aqueous equilibrium [Ni(C2H3O2)2(H2O)3] + C2H3O2⁻ ⇌ [Ni(C2H3O2)3(H2O)3]⁻, ligand, in any protonation state: acetate / PBE0-D3(BJ)/SMD//B3LYP-D4 with 12 explicit outer waters (remark: the same calculation in ωB97M-V/SMD missed its lab check; the method's mean absolute error on like measurements is 3.3 log units) / binding constant expressed as log10 K at 25 °C: 2.6
extra yttrium atom in phosphosilicate glass with a 1:8 P-to-Si ratio, charge +1, Fermi level at mid-gap, mean over cells' lowest sites / r²SCAN (remark: not checked against measurements; the glass is a bond-switching model) / solution energy relative to bulk Y: -3.60 eV / solution energy (atomic Y reference): -7.71 eV
the aqueous conversion of [Sn(NH2OH)2(H2O)2]²⁺ (distorted seesaw, singlet, ligand bound by 2 O on N, protonated at amine N ×2) to [Sn(NH2OH)2(H2O)]²⁺ (trigonal pyramidal, singlet, ligand bound by 2 O on N, protonated at amine N ×2), balanced by liquid water; ligand, in any protonation state: hydroxylamine / PBE0-D3(BJ)/SMD//B3LYP-D4 with no outer waters (remark: not checked against measurements) / standard Gibbs energy difference (products − reactants) at 25 °C: 2.6 kJ/mol
cassiterite (stannic oxide), point defect Au_Sn, net spin 0 μB at charge +1 and 1 μB at charge 0 / HSE06 / charge-state transition level (+/0) referenced to the VBM: 1.88 eV / charge-state transition level (+/0) under the CBM: 0.98 eV
amorphous GaZnO_x (Ga/Zn = 1/5), O atom (bonded to 4 Zn; 3.43 Å from the defect) at an O vacancy holding two H (charge +2; as one H on metal and a hydroxyl; the missing O was bonded to 2 Ga and 1 Zn; nearest metals Ga at 1.7 Å, Zn at 2.0 Å, Ga at 2.9 Å, Zn at 3.0 Å and Ga at 3.3 Å) / HSE06 on r²SCAN geometries (remark: such values missed their lab check; a learned potential made the glass) / C_Q(¹⁷O): 1.94 MHz
β-Si3N4 [P63/m], interstitial Rh, charge +2, spin 1/2, about Ci symmetry, nucleus: Si with 4 N at 1.70 to 1.78 Å, 2.81 Å from the atom with the most spin, mean of 2 alike / HSE06 / net unpaired spin inside the atomic Voronoi polyhedron: 0.000 electrons
adsorbate-free Al(111) surface, ordered monolayer of the phosphonic acid C6H2F5O3P (R-PO(OH)2 → RPO3H* + ½ H2, R = pentafluorophenyl) / BEEF-vdW on rev-vdW-DF2 geometries (remark: not checked against measurements; a thicker slab binds a little more weakly; a small difference, which magnifies errors) / ΔE_rxn per additional molecule for a coverage change from 2.90 to 3.63 nm⁻² (exothermic if negative): -2.8 eV / ΔE_rxn per additional molecule for a coverage change from 3.63 to 4.15 nm⁻² (exothermic if negative): -1.6 eV
CH3CCHC(CH2)O surface species on a NiAl(100) slab with aluminum termination / rev-vdW-DF2 / adsorbate net charge from Bader charge analysis: -2.98 e / work-function difference between the surface with and without the adsorbate, one adsorbate per 1.0 nm²: -0.29 eV / ω_max of the adsorbate (harmonic): 3048 cm-1
held-flat layered hexagonal AlN with As on the anion site at 2.08% occupancy, stress-free, Al48N47As cell / r²SCAN (remark: not checked against measurements) / a: 3.309 Å / lattice constant c: 4.194 Å
melt-quenched amorphous InGaZnO4 (quench rate 3 K/ps), Ga atom (with a share of the trapped electrons; neighbours O at 1.86, 1.87 and 1.91 Å; nearest metal In at 2.64 Å; 2.58 Å from the defect) at an O vacancy holding one H (charge -1; as H on metal; the missing O was bonded to 1 In, 1 Ga and 1 Zn; nearest metals Zn at 1.7 Å, In at 2.0 Å, Ga at 2.6 Å, Ga at 3.4 Å and Ga at 3.6 Å) / LAK ΔSCF on r²SCAN geometries (remark: not checked against measurements; a learned potential made the glass; metals trap two of the electrons, and in HSE06 such forms are almost never as stable as charge +1; without the cell's charged background, about 0.2 eV higher per unit of positive charge) / XPS chemical shift ΔE_b of the Ga 2p level relative to its mean in the defect-free film: -0.43 eV
TiN (titanium mononitride) [#225], randomly distributed substitutional W on Ti sites, 12.0 per 100 lattice sites, or 24% of the Ti sites / r²SCAN on PBEsol geometries / N(E_F): 0.37 states/(eV atom)
4H-silicon carbide, S_C-Be_Si pair, in its lowest form at each charge / DD-r²SCAN (remark: not checked against measurements) / minimum principal component of the elastic dipole tensor for q = 0 (positive = expansive): 9.2 eV / median of the three elastic dipole tensor eigenvalues for the defect with charge 0 (positive when the crystal tends to expand): 10.2 eV / highest principal component of the elastic dipole tensor, P_max (charge state 0, positive for expansion of the host): 10.3 eV
dissociation of adsorbed TaCl5 into adsorbed TaCl4 and Cl on the I-covered, Al-terminated Al3Ta(110) surface (4.3 I nm⁻²), 1.4 nm² cell / RPBE//rev-vdW-DF2 (remark: it binds differently on the clean surface; the top lies below the separated reactants or products) / E_TS(covered) − E_TS(clean), both relative to the gas phase: 1.69 eV
near-interface Si dangling bond (3 × N back bonds) with NH2 added, Si3N4 on polar Al0.25Ga0.75N faces, 1.0 Å into the amorphous Si3N4 from interface 2, the N face, (000-1), of Al0.25Ga0.75N against Si3N4 / HISS (remark: one site in one model; the site was built around H, so may be tight; a lower structure may be missing; not checked against measurements) / binding energy of NH2 at the defect relative to a free NH2 radical (positive if bound), same charge 0 before and after: 4.42 eV / binding energy (bound if positive) w.r.t. the free NH2 radical, p-type limit with E_F at the VBM of Al0.25Ga0.75N: 0.84 eV / binding energy of NH2 relative to the free radical (positive = bound), Fermi energy at the Al0.25Ga0.75N gap centre: 3.15 eV / binding energy of NH2 (positive for bound) referenced to the free NH2 radical, E_F at the conduction-band minimum of Al0.25Ga0.75N: 3.84 eV
Mo (molybdenum) [#229], ordered alloy with tellurium at a site fraction x = 1/16 on the molybdenum sublattice, neutral Mo15Te cell of symmetry Pm-3m, in tension along [100], other stresses relaxed / GGA-PBEsol / true tensile stress σ at ε = 1%: 2.95 GPa / true tensile stress σ at ε = 2.5%: 6.99 GPa / true tensile stress σ at ε = 5%: 12.9 GPa / true tensile stress σ at ε = 7.5%: 17.7 GPa / true tensile stress σ at ε = 10%: 20.8 GPa / true tensile stress σ at ε = 12.5%: 22.2 GPa
amorphous SiO2 with 4.1 OH/nm², band of the umbrella of CH3 bonded to C (mixed with the wag of CH2 bonded to C and O; 2 modes per cell) at the reacting site after the step O-H* + SiMe3(OEt) → O-SiMe2(OEt)* + CH4, 1.5 nm² cell / rev-vdW-DF2 (remark: such values missed their lab check in r2SCAN+rVV10; one small patch, and a learned potential made the glass; the product may have lower forms) / intensity-weighted band center in the harmonic approximation: 1364 cm-1
CoAl [Pm-3m], randomly placed Co atoms on Al sites, 2.8 per 100 lattice sites, or 6% of the Al sites, begun with parallel moments, atoms at rest, averaged over directions, two spin channels in parallel / LDA + Kubo-Greenwood on PBEsol geometries (remark: the extrapolation to zero broadening is over 20% unsure; spin mixing could raise it) / residual resistivity ρ_0: 76.1 μΩ-cm / residual resistivity per unit defect concentration: 27 μΩ cm per % of sites
zincblende gallium antimonide, point defect O_Sb, in its lowest form at each charge / HSE06 (remark: not checked against measurements) / relaxation volume of the defect with charge +1, electron chemical potential at the VBM: -22.1 Å3 / relaxation volume in charge state +1 with the Fermi level at the conduction band minimum: 2.3 Å3 / slope of defect formation energy vs. (001) biaxial tensile strain, charge state +1, Fermi level at VBM: 86 meV/% / dE_f/dε for uniaxial stress ∥ [110] (ε > 0 in tension, q = +1, E_F = E_VBM, min. over orientations): -3 meV/% / maximum strain derivative of the defect formation energy over orientations, uniaxial tension along [110], charge state +1, Fermi level at the VBM: 86 meV/%
Co (cobalt) [#225], point defect P_i, ferromagnetic, another low site, P next to 6 Co, host Co displaced off the lattice sites, 1.32 Å from the nearest ideal Co site / RPBE / minimum P-Co distance: 2.03 Å
gaseous NbCl5(py), name: pentachloro(pyridine)niobium / binary-encounter-Bethe (BEB) theory on Hartree-Fock orbitals with an ωB97M-V threshold (remark: not checked against measurements) / total cross section for ionization by electron impact at 12 eV: 0.327 Å² / total cross section for ionization by electron impact at 15 eV: 3.21 Å² / total cross section for ionization by electron impact at 20 eV: 10.0 Å² / total cross section for ionization by electron impact at 30 eV: 19.7 Å² / total cross section for ionization by electron impact at 50 eV: 27.9 Å² / total cross section for ionization by electron impact at 70 eV: 29.7 Å²
monoclinic zirconium dioxide [#14], N_O-Cl_O pair, charge +1, spin 1/2, on the O site with 3 Zr at a mean 2.09 Å and the O site with 3 Zr at a mean 2.09 Å, about C1 symmetry, nucleus: O with 3 Zr at 2.04 to 2.22 Å, 2.77 Å from the atom with the most spin / HSE06 (remark: this charge is never the stable one) / principal component of A(¹⁷O) with the smallest absolute value: -4.78 MHz / intermediate-magnitude principal value of the ¹⁷O hyperfine tensor: -5.05 MHz / oxygen-17 hyperfine interaction tensor eigenvalue farthest from zero: -20.6 MHz / core contribution to the ¹⁷O Fermi contact term: 4.19 MHz
amorphous InZnO_x (In/Zn = 1/2), In atom (bonded to 5 O; 3.57 Å from the defect) at interstitial H (charge -1; as H on metal; nearest metals In at 1.9 Å, In at 2.0 Å, Zn at 2.8 Å, In at 2.9 Å and Zn at 3.1 Å) / HSE06 on r²SCAN geometries (remark: such values missed their lab check, which had only other elements; a learned potential made the glass; usually not the lowest form at this charge) / C_Q(¹¹⁵In): 192 MHz
zinc-blende InP [F-43m], Cd on In's site next to P on In's site, charge +1 / r²SCAN (remark: such values missed their lab check, which had only other elements; one k-point can split like atoms by about 0.3 eV) / P 2p initial-state CLS (binding-energy scale, perfect-crystal reference) of one atom at a distance of 1.3 Å from the defect centre: 0.87 eV / P 2p initial-state CLS (binding-energy scale, perfect-crystal reference) of one atom at a distance of 2.1 Å from the defect centre: 3.34 eV / initial-state P 2p BE shift vs. the perfect crystal (avg. of 2 atoms, 3.0 Å from defect center): 1.10 eV / initial-state P 2p BE shift vs. the perfect crystal (avg. of 2 atoms, 3.3 Å from defect center): -0.11 eV / initial-state In 3d BE shift vs. the perfect crystal (avg. of 2 atoms, 3.5 Å from defect center): 0.34 eV / initial-state In 3d BE shift vs. the perfect crystal (avg. of 2 atoms, 3.6 Å from defect center): 0.41 eV
amorphous 3:1:1 indium-gallium-zinc oxide, In atom (with a share of the trapped electrons; neighbours O at 2.16, 2.17, 2.28 and 2.33 Å; nearest metal In at 2.86 Å; 1.6 Å from the defect) at an O vacancy with one H 2.8 Å away (charge -1; as H on metal; the missing O was bonded to 3 In; the metals nearest to the vacant site are In at 1.6 Å, In at 1.8 Å, In at 2.3 Å, In at 3.2 Å and Ga at 3.6 Å) / HSE06 ΔSCF on r²SCAN geometries (remark: not checked against measurements; a learned potential made the glass; it may ionize in a larger cell; metals trap two of the electrons, and in HSE06 such forms are almost never as stable as charge +1; without the cell's charged background, about 0.2 eV higher per unit of positive charge) / XPS chemical shift ΔE_b of the In 3d level relative to its mean in the defect-free film: -0.27 eV